DFT results

crystal & case & method & remark & result \\
\hline
gaseous Al(SiH3)3 & name: tris(silyl)aluminium & r2SCAN-D4//ωB97X-D3(BJ) & not checked against measurements & vertical ionization potential 8.86 eV; adiabatic ionization potential 8.14 eV; vertical electron affinity 1.39 eV; adiabatic electron affinity 1.70 eV; vertical detachment energy of the anion 2.25 eV \\
gaseous LaMe & name: methyllanthanum & ωB97X-D3(BJ) & - & distance between La and C 2.402 Å \\
wurtzite GaN & As replacing Ga (As_Ga), total magnetic moment 0 μB for q = +2 and 1 μB for q = +1 & HISS & one charge is never the lowest (negative U) & offset ΔQ of the potential energy curve minima for charge states +2 and +1 2.36 amu^½ Å; maximum ionic displacement between the +2 and +1 charge states 0.43 Å \\
a-InGaZnO4 & In atom (with a share of the trapped electrons; neighbours O at 2.10, 2.17 and 2.22 Å; nearest metal Ga at 2.57 Å; 5.11 Å from the defect) at an O vacancy holding one H (charge -1; as H on metal; the missing O was bonded to 1 In, 1 Ga and 2 Zn; nearest metals Zn at 1.9 Å, Zn at 2.1 Å, In at 2.7 Å, Ga at 2.7 Å and Zn at 3.1 Å) & LAK ΔSCF on r2SCAN geometries & not checked against measurements; a learned potential made the glass; metals trap two of the electrons, and in HSE06 such forms are almost never as stable as charge +1; without the cell's charged background, about 0.2 eV higher per unit of positive charge & In 3d XPS binding energy shift vs. the mean over In atoms in the defect-free film -0.51 eV \\
tetragonal (P42/nmc) Hf0.5Zr0.5O2 with Yb on 12.5% of the cation sites and compensating vacancies on 3.12% of the O sites & stress-free, one quasi-random Hf14Zr14Yb4O62 cell & r2SCAN+rVV10 & - & Q_Bader(Yb), mean 2.23 e; Q_Bader(Hf), mean 2.74 e; Q_Bader(Zr), mean 2.69 e; Q_Bader(O), mean -1.37 e \\
Ru growth on Ru(0001) by thermal ALD with EBBDRu followed by NH3 & doses: 10 Pa for 2 s then 100 Pa for 10 s, with 5 s purges, PhEt: ethylbenzene & a mean-field microkinetic model on rev-vdW-DF2 (worse than guessing on published processes) & this model missed its lab check; the precursor already loosens a ligand as it lands; the model has no sink for the precursor's carbon, so any that stays limits growth; no growth of Ru, with solid C favoured; that may be false, as this functional puts deposition too far uphill & net Ru deposition per ALD cycle at 100 °C 0.00 atoms/nm²; net Ru deposition per ALD cycle at 200 °C 0.00 atoms/nm² \\
amorphous SiO2 with 4.1×10¹⁴ OH/cm² & reaction CH3O3S* + H2O → MeSO3H + OH* at a full inhibitor layer of methanesulfonic acid (bound by MeSO3H + OH* → CH3SO3* + H2O; 3.4 per nm²), 1.45 nm² surface unit cell & ωB97M-V//r2SCAN+rVV10 & r2SCAN+rVV10 missed its lab check on layers' densities and losses; one patch of a glass that a learned potential made; the slab has a lower form & activation energy from the adsorbed state 0.95 eV; saddle-point energy relative to the isolated reactants 0.37 eV; reaction energy from the separated reactants to the adsorbed products -0.32 eV; ΔE_rxn (separated reactants → separated products) 0.56 eV; net reaction energy with reactants and products at infinite separation and the surface annealed 0.31 eV; product desorption energy 0.87 eV \\
aqueous-phase rupture of the Ge–O linkage in Ge(OH)3-OSiH3, a cluster mimicking the oxide on SiGe, by HF in the presence of H3O⁺ & 3 additional explicit water molecules, 1 M preassociated etchant, associative pathway & r2SCAN-D4/SMD//B3LYP-D4 & this method missed its lab check & effective activation Gibbs energy at 25 °C (maximum rise above the lowest preceding minimum, reactants included) 33.7 kJ/mol; log₁₀(k_TST/s⁻¹) per bond (25 °C, [preassociated etchant] = 1 M) 6.9 \\
clean TiN(100) & WF6 adsorbed on a full inhibitor layer of butanethiol (bound by BuSH → C4H9S* + ½ H2; 5.6 per nm²), less one molecule per cell,, 1.78 nm² surface unit cell & r2SCAN+rVV10 & it binds more strongly between the inhibitors; the reference layer relaxed to a lower form & shortest F–H distance between the molecule and an inhibitor (F in the molecule, H in the inhibitor) 2.43 Å; Δz of the precursor's W from the undisturbed layer's top heavy atom, positive above it 1.4 Å; net Bader charge on the adsorbed molecule -0.38 e \\
amorphous In-Zn mixed oxide with a molar In-to-Zn ratio of 1:1 & O atom (bonded to 4 In; 3.10 Å from the defect) at an O vacancy (charge +2; the missing O was bonded to 4 In; nearest metals In at 2.3 Å, In at 2.3 Å, In at 2.3 Å, In at 2.5 Å and In at 3.3 Å) & LAK on r2SCAN geometries & such values missed their lab check; a learned potential made the glass; the structure isn't a minimum in HSE06; includes a lasting rearrangement of the glass & ¹⁷O QCC (C_Q) -1.20 MHz \\
O2 molecule at an interstitial site in amorphous InGaZnO with an In:Ga:Zn ratio of 3:1:2 & void-adjacent site where it sits as triplet O2 in charge state 0, neither O bonded to a metal & DD-PBE0 & a learned potential made the glass; not checked against measurements, and a related check on crystals missed; one site in one model & (0/−2) level's depth below the conduction band minimum 0.37 eV; (0/−1) level's depth below the conduction band minimum 0.61 eV; (−1/−2) level's depth below the conduction band minimum 0.12 eV \\
amorphous Ga-Zn mixed oxide with a molar Ga-to-Zn ratio of 1:1 & 36 Ga atoms, non-defective cell, melt-quench realization 2 & HSE06 on r2SCAN geometries & such values missed their lab check; a learned potential made the glass & mean absolute C_Q(⁷¹Ga) (all sites) 17.5 MHz; average absolute ⁷¹Ga NQCC (C_Q) across the 27 sites bonded to 4 O atoms 16.7 MHz; average absolute ⁷¹Ga NQCC (C_Q) across the 9 sites bonded to 5 O atoms 20.0 MHz \\